First-principles data

Calculations on Ti_Si in GeSi3 (space group No. 115) (an ordered alloy, on the 2g site with 2 Si + 2 Ge neighbours at a mean 2.38 Å) with DD-RSH-CAM yield a displacement of Ti from the lattice site in charge state 0 of 0.01 Å.